[ωB97M-V/SMD//B3LYP-D4 with no outer waters] aqueous [Pt(C10H12N2O8)]²⁻, square planar, singlet, ligand bound by 2 amine N and 2 carboxyl O; ligand, in any protonation state: ethylenediaminetetraacetate: Wiberg bond order between platinum and the ligand's amine nitrogen = 0.45, minimum WBI of the Pt–O bonds to the ligand's carboxyl donor atoms = 0.34, Pt–O(ligand carboxyl) Wiberg bond order (max.) = 0.35